Calculated properties

- NiCo4VS8 (R3m): r2SCAN meta-GGA mean atomic volume 15.0 Å³ per atom
- CsPt(PO4)2 (R-3): r2SCAN meta-GGA absolute local spin moment on Pt including SOC 0.15 μB, net spin magnetisation including spin-orbit coupling 0.64 μB per formula unit
- orthorhombic VMo (Imma): r2SCAN meta-GGA wavelength of the dip in R(λ) 400 nm, dip reflectance 54 %
- tetragonal SrRhCuSb2 (P4/nmm): r2SCAN meta-GGA strontium electric field gradient (V_zz) 2.60 ×10²¹ V/m², (V_xx − V_yy)/V_zz at the Sr site 0.00, Sr NQCC (absolute value) 19.2 MHz, highest nuclear quadrupole resonance frequency of strontium 3.20 MHz, rhodium electric field gradient (V_zz) -5.67 ×10²¹ V/m², (V_xx − V_yy)/V_zz at the Rh site 0.00